First-principles data

Crystal  Symmetry  Theory  Remark  Bulk over shear modulus  Longitudinal sound speed [km/s]  Transverse sound speed [km/s]  Mean sound speed [km/s]  Debye temperature [K]  Minimum lattice thermal conductivity [W/(m K)]
ordered SrPd2Ge1.5Si0.5  P-4m2  DFT (r2SCAN)  metallic, and in good metals electrons carry most of the heat  2.63  4.40  2.21  2.48  274  0.68
MgPd6In  I4mm  DFT (r2SCAN)  metallic, and in good metals electrons carry most of the heat  3.33  4.53  2.10  2.36  282  0.78
Na2SO4·8H2O  P-1  r²SCAN+rVV10  -  2.39  5.12  2.66  2.97  437  1.4
SrAu8Bi3  R3m  DFT (r2SCAN)  metallic, and in good metals electrons carry most of the heat  4.19  2.93  1.25  1.41  150  0.39
Ir7Si  Fm-3m  DFT (r2SCAN)  metallic, and in good metals electrons carry most of the heat  1.70  5.56  3.19  3.55  438  1.1
KLaTiO4  P4/nmm  DFT (r2SCAN)  -  2.10  5.89  3.18  3.55  436  1.2
V2PdC  P6_3/mmc  DFT (r2SCAN)  metallic, and in good metals electrons carry most of the heat  2.25  6.74  3.56  3.98  522  1.5
Hf3Ru4Sn  Pmmm  DFT (r2SCAN)  metallic, and in good metals electrons carry most of the heat  1.88  5.24  2.93  3.26  379  0.94
Ca2Pd21Si6  Fm-3m  DFT (r2SCAN)  metallic, and in good metals electrons carry most of the heat  3.45  4.86  2.22  2.51  299  0.83
VPt6Ag  P4/mmm  DFT (r2SCAN)  metallic, and in good metals electrons carry most of the heat  2.85  4.37  2.14  2.40  289  0.79
Y2ScZn2  P4/mbm  DFT (r2SCAN)  metallic, and in good metals electrons carry most of the heat  2.09  4.59  2.48  2.77  287  0.64
LaCuNb2O7Cl  P4/mmm  DFT (r2SCAN)  -  2.89  6.74  3.28  3.68  448  1.2